RPBE gives As at the Σ3 (110) twist grain boundary in bcc Mo (one solute atom per 0.84 nm²) (remark: the same calculation in r2SCAN missed its lab check) a segregation energy from a substitutional site in bulk Mo (negative if bound) (most stable site) of -0.30 eV.